DFT results

Compound & System & Theory & Remark & Decadic logarithm of Keq at 25 °C & Standard Gibbs energy of reaction (ΔrG°) at 25 °C [kJ/mol] \\
\hline
[TaO(OH)3(H2O)2](aq) + C6H15NO3 ⇌ [Ta(C6H12NO3)(OH)2](aq) + 4 H2O & ligand, in any protonation state: triethanolamine & ωB97M-V/SMD//B3LYP-D4 with 12 explicit outer waters & not checked against measurements, and ωB97M-V/SMD's mean absolute error on binding constants is 2.5 log units & 8.7 & -49.7 \\